compound  symmetry  system  theory  remark  result
BC8 silicon  -  -3% [110] uniaxial strain  LC-ωPBE  -  energy relative to the unstrained cell 10.84 meV/atom; uniaxial stress, positive in tension -6.678 GPa
L12 PdCu3  Pm-3m  +0.75% uniaxial strain along [110]  DFT (PBEsol)  -  energy relative to the unstrained cell 0.316 meV/atom; uniaxial stress, positive in tension 1.224 GPa
L10 CoPt  -  (001) in-plane biaxial strain of -0.75%  DFT (PBEsol)  doubtful  energy relative to the unstrained cell 1.626 meV/atom
Ba3Sr5Mg  Imm2, no. 44  (010) in-plane biaxial strain of -0.75%  PET-OMat-S (machine-learned potential)  -  energy relative to the unstrained cell 0.334 meV/atom; mean in-plane stress, positive in tension -0.137 GPa